Simulation summary

PET-OMat-S+D3(BJ) (machine-learned potential) run on 4H-CdI2 [P63mc], sheet, 3 layers finished: energy of cleavage = 0.2 J m⁻²
DFT-LDA run on monoclinic SnPtS4 [P2/m, no. 10], 2D slab, 1 layer finished: energy of cleavage = 0.3 J m⁻²
SevenNet-l3i5+D3(BJ) (machine-learned potential) run on monoclinic Hf3ZrS8 [C2/m, no. 12], 2D slab, 1 layer finished: energy of cleavage = 0.4 J m⁻²
PBE+D3(BJ) run on monoclinic Pt4Se7Te [Cm, no. 8], 2D slab, 1 layer finished: energy of cleavage = 0.8 J m⁻²
DFT-LDA run on CdCl2 [R-3m], sheet, 1 layer finished: energy of cleavage = 0.2 J m⁻²
PBE+D3(BJ) run on trigonal CuSbPCl [P3m1, no. 156], 2D slab, 2 layers finished: energy of cleavage = 0.8 J m⁻²
SevenNet-l3i5+D3(BJ) (machine-learned potential) run on rhombohedral gallium monosulfide [R-3m, no. 166], 2D slab, 1 layer finished: energy of cleavage = 0.3 J m⁻²
MACE-MPA-0+D3(BJ) (machine-learned potential) run on monoclinic BiSbSeTe2 [P21/m, no. 11], 2D slab, 2 layers finished: energy of cleavage = 0.4 J m⁻²
PBE+D3(BJ) run on SnSSe [P3m1], sheet, 2 layers finished: energy of cleavage = 0.4 J m⁻²
PBE+D3(BJ) run on monoclinic In2SeS [Pm, no. 6], 2D slab, 1 layer finished: energy of cleavage = 0.3 J m⁻²
PBE+D3(BJ) run on monoclinic In3GaSe3S [Cm, no. 8], 2D slab, 1 layer finished: energy of cleavage = 0.3 J m⁻²
PET-OMat-S+D3(BJ) (machine-learned potential) run on monoclinic AsGaSe2Te [Cm, no. 8], 2D slab, 2 layers finished: energy of cleavage = 0.4 J m⁻²